DFT results

With DFT-r2SCAN, we obtain for Sc16Ge15SiO56 (space group #166) an E_f of -2.81 eV per atom.
Calculations on PbSi29N40 (space group #6) with DFT-r2SCAN yield an E_f of -1.18 eV per atom.
With DFT-r2SCAN, we obtain for Ag3NaO2 (space group #72) an E_f of -0.58 eV per atom.
Calculations on Fe3Al2Si3 (space group P-1) with DFT-r2SCAN yield an E_f of -0.29 eV per atom.
With r²SCAN+rVV10, we obtain for Mg4MnTe4Se (space group I-4) an E_f of -1.00 eV per atom.
With DFT-r2SCAN, we obtain for Na2AsS3 (space group #12) an E_f of -0.85 eV per atom.
Calculations on Pb16Ti15VO48 (space group I4/mmm) with r²SCANh yield an E_f of -2.50 eV per atom.
Calculations on ScGa7Al8As8P8 (space group P1) with r²SCANh yield an E_f of -0.62 eV per atom.
Calculations on AlCdSbSe (space group #160) with HSE06+D3 yield an E_f of -0.46 eV per atom.
Calculations on Ru5Si3 (space group Pbam) with DFT-r2SCAN yield an E_f of -0.45 eV per atom.
With DFT-r2SCAN, we obtain for InMg2SbN4 (space group #31) an E_f of -0.45 eV per atom.
Calculations on Ag4K2S3 (space group #12) with r²SCAN+rVV10 yield an E_f of -0.60 eV per atom.
Calculations on VZrO4 (space group #88) with r²SCAN+U yield an E_f of -3.12 eV per atom.
Calculations on PbMgO3 (space group R3c) with DFT-HSE06 yield an E_f of -1.58 eV per atom.
With DFT-r2SCAN, we obtain for InZn2CuS4 (space group #31) an E_f of -0.81 eV per atom.
With DFT-r2SCAN, we obtain for Mn5GeSi2 (space group #63) an E_f of -0.31 eV per atom.